crystal; symmetry; case; method; remark; principal ¹H hyperfine value (smallest in size) [MHz]; principal ¹H hyperfine value (middle in size) [MHz]; principal ¹H hyperfine value (largest in size) [MHz]
β-silicon carbide; -; B replacing C adjacent to a H interstitial defect (B_C–H_i), 3C polytype, charge +1, spin 1/2, about C2v symmetry, nucleus: H with 1 B at 1.18 Å and 2 Si at 1.72 Å, part of the defect, 1.18 Å from the atom with the most spin; HSE06 hybrid DFT; probably depends on the cell's size; -1.21; -10.3; -20.0
cubic yttrium oxide; Ia-3; F replacing O adjacent to a H interstitial defect (F_O–H_i), charge -1, spin 1/2, about C1 symmetry, nucleus: H with 4 Y at 2.30 to 2.43 Å, 1 F at 2.48 Å and 4 O at 2.55 to 2.63 Å, part of the defect, 4.5 Å from the atom with the most spin; HSE06 hybrid DFT; -; -0.14; -0.20; 0.95